## monoclinic Y<sub>4</sub>NiRh (C2/c)
r2SCAN results
plasma energy: 2.42 eV
r.m.s. Fermi speed: 2.47 ×10⁵ m/s
interconnect figure of merit ρλ: 22.7 ×10⁻¹⁶ Ω m²
lowest Drude plasma frequency: 1.67 eV
maximum plasma energy ħω_p: 2.83 eV
ρ × λ (best axis): 17.6 ×10⁻¹⁶ Ω m²

## tetragonal CaCu<sub>4</sub>P<sub>3</sub> (P4/mmm)
r2SCAN results
V/N: 15 A^3/atom

## tetragonal Ca<sub>2</sub>Mg<sub>5</sub>As<sub>3</sub>N<sub>2</sub> (I4/mmm)
r2SCAN results
mean Bader charge on calcium atoms: 1.42 e
mean Bader charge on magnesium atoms: 1.66 e
mean Bader charge on arsenic atoms: -2.12 e
mean Bader charge on nitrogen atoms: -2.39 e

## orthorhombic SrAcCoO<sub>4</sub> (Ama2)
r2SCAN+U results
2p-projected electron count per O site in the occupied bands: 5.0
oxygen 2p band centre (filled states only, Fermi level at zero): -2.78 eV

## monoclinic Ca<sub>2</sub>NbMoO<sub>6</sub> (P2<sub>1</sub>/c)
r2SCAN+U results
shear modulus of elasticity: 87.2 GPa
Young's modulus: 224 GPa
ν: 0.28
crystallographic density D<sub>x</sub>: 4.95 g/cc
bulk modulus −V(∂P/∂V): 172 GPa
universal anisotropy index A^U: 0.35

## Li5CrI8 (Cmmm)
r2SCAN+U+rVV10 results
stiffness matrix element C<sub>44</sub>: 13.6 GPa
stiffness matrix element C<sub>55</sub>: 10.8 GPa
stiffness matrix element C<sub>66</sub>: 13.6 GPa

## orthorhombic KB<sub>3</sub>N<sub>2</sub>H<sub>12</sub> (Cmcm)
r2SCAN results
main component V<sub>zz</sub> of the EFG tensor at K: -1.91 ×10²¹ V/m²
EFG asymmetry parameter η at the K site: 0.53
abs(C<sub>Q</sub>) for K: 2.79 MHz
highest-frequency K NQR line: 1.46 MHz
main component V<sub>zz</sub> of the EFG tensor at N: -2.98 ×10²¹ V/m²
EFG asymmetry parameter η at the N site: 0.77

## orthorhombic Cs<sub>4</sub>H<sub>2</sub>BrF (Imma)
r2SCAN+rVV10 results
effective hole mass parallel to b: 5.9 m₀
effective mass of holes in the c direction: 35 m₀
hole effective mass along the a axis: 44 m₀

## cubic Cu<sub>6</sub>TiGeSe<sub>8</sub> (F-43m)
r2SCAN results
remark: metallic, and in good metals electrons carry most of the heat
bulk/shear modulus ratio: 4.54
speed of sound (longitudinal): 4.09 km/s
sound velocity v<sub>T</sub> (shear mode): 1.69 km/s
average elastic wave velocity v<sub>m</sub>: 1.91 km/s
Debye temperature: 205 K
κ<sub>ph</sub>,min: 0.54 W/m·K

## orthorhombic CdMnCrS<sub>4</sub> (Imma)
r2SCAN results
ΔE<sub>f</sub>: -0.9 eV/atom

## hexagonal LaNi<sub>6</sub>Ga<sub>4</sub> (P-6m2)
r2SCAN results
plasma energy: 3.40 eV
r.m.s. Fermi speed: 3.14 ×10⁵ m/s
interconnect figure of merit ρλ: 14.8 ×10⁻¹⁶ Ω m²
lowest Drude plasma frequency: 3.23 eV
maximum plasma energy ħω_p: 3.72 eV
ρ × λ (best axis): 11.8 ×10⁻¹⁶ Ω m²

## hexagonal Sc<sub>3</sub>IrAl<sub>3</sub>Si<sub>2</sub> (P-62m)
r2SCAN results
avg. Bader vol. (Sc): 11.3 Å³
avg. Bader vol. (Ir): 36.8 Å³
avg. Bader vol. (Al): 8.0 Å³
avg. Bader vol. (Si): 29.4 Å³